With GGA-PBEsol, we obtain for the (001) surface plane of anticotunnite dilithium oxide (film 8.7 angstroms in thickness) a CBM depth below vacuum of 1.09 eV.

With PET-MAD-S 1.6 (machine-learned potential), we obtain for sulfur replacing selenium (site 1 of 2) in 3R-niobium(IV) selenide (sublattice concentration 1/32) (remark: doubtful: it includes the strain energy of another functional's geometry) a ΔE_sub of -0.24 eV.